[DFT (r2SCAN)] MgAuP in P4/nmm: density of states within about 0.2 eV of the Fermi energy = 0.069 states/eV per atom
[BEEF-vdW] TiBrCl2 in P1: E_form = -1.62 eV per atom
[DFT (r2SCAN)] BaPtP2 in P2/m: density of states within about 0.2 eV of the Fermi energy = 0.088 states/eV per atom, intraband plasma frequency ωp (isotropic average) = 1.776 eV, ρ0λ averaged over transport directions = 94.77 10⁻¹⁶ Ω m²
[DFT (PBEsol)] Rb3OI in Pm-3m: directionally averaged hole effective mass (harmonic mean) = 0.945 m_e, GH = 11.73 GPa, E_Hill = 29.01 GPa, single-crystal elastic constant C11 = 38.93 GPa, single-crystal elastic constant C12 = 8.08 GPa
[revTPSS] ZnCdHg2Te4 in P-42m: atomic volume = 33.4 Å^3/atom
[PET-OMAD-S (machine-learned potential)] CaRhSn3 in I4mm: GH = 7.41 GPa, E_Hill = 21.47 GPa, single-crystal elastic constant C11 = 72.90 GPa, single-crystal elastic constant C12 = 61.97 GPa, single-crystal elastic constant C13 = 67.27 GPa, single-crystal elastic constant C33 = 91.00 GPa
[hybrid DFT (HSE06)] WZrGe2 in P-6m2, on the lattice of WTiGe2 (remark: doubtful): density of states within about 0.2 eV of the Fermi energy = 0.349 states/eV per atom
[hybrid DFT (HSE06)] VNb3CN3 in P3m1: atomic volume = 10.3 Å^3/atom